{"formula": "GeSi2N4", "sg": "P2_1/m", "case": "neutral N vacancy defect (VN) (site 2 of 4), pure-element reservoirs, 28-atom supercell", "xc": "GGA-PBE", "remark": "doubtful", "defect formation enthalpy ΔHf [eV]": 4.35}
{"formula": "NbSSe", "sg": "R3m", "xc": "r2SCAN+rVV10", "volume per atom [Å³/atom]": 21.0}
{"formula": "InGaAlAs3", "sg": "P3m1", "case": "(11-20) surface, 8.3 Å film", "xc": "PBE+D3(BJ)", "electron affinity χ [eV]": 3.92}
{"formula": "ordered Al0.5Ga1.5BP3", "sg": "Pm", "xc": "GGA-PBE", "ΔHf [eV atom⁻¹]": -0.26}
{"formula": "ordered ZnSe0.5S0.5", "sg": "P-4m2", "xc": "GGA-PBE", "maximum phonon frequency at Γ (simulation cell) [1/cm]": 284.5, "enthalpy of mixing ΔH_mix from the F-43m end members ZnS and ZnSe [meV per atom]": 10.09}
{"formula": "ordered Ga0.6Al0.4P", "sg": "R3m", "case": "(11-20) surface plane, t_film = 3.9 Å", "xc": "GGA-PBEsol", "remark": "doubtful: it includes the strain energy of another functional's geometry", "surface energy [J/m2]": 0.73}
{"formula": "CuAu-type NiPt", "case": "(110) surface plane, t_film = 15.4 Å", "xc": "GGA-PBE", "surface energy [J/m2]": 2.02}
{"formula": "MoRu2Al intermetallic", "sg": "Fm-3m", "case": "Al-site In (InAl), substitution level 1/8", "xc": "optB88-vdW", "density of states within about 0.4 eV of the Fermi energy [states/eV per atom]": 0.793}
{"formula": "zirconium molybdenum sulfide (ZrMoS4)", "sg": "Pmmn", "case": "nanosheet, thickness of 2 layers", "xc": "PBE+D3(BJ)", "mean nearest-neighbour distance [angstrom]": 2.446, "separation of the outermost nuclei along the surface normal [angstrom]": 9.156, "mean layer spacing [angstrom]": 5.950}
{"formula": "monoclinic ZrO2", "sg": "P21/c", "case": "(001) surface, 5.2 Å film", "xc": "DFT-LDA", "electron affinity χ [eV]": 3.68, "experiment": "ZrO2 (phase not stated): electron affinity 2.5 eV"}
{"formula": "HfZrSe4", "sg": "I-4m2", "case": "(100) surface, 10.5 Å film", "xc": "GGA-PBEsol", "electron affinity χ [eV]": 5.29}
{"formula": "ordered Hf0.25Zr0.25Ti0.5N", "sg": "Pmm2", "xc": "GGA-PBEsol", "density of states within about 0.4 eV of the Fermi energy [states/eV per atom]": 0.284}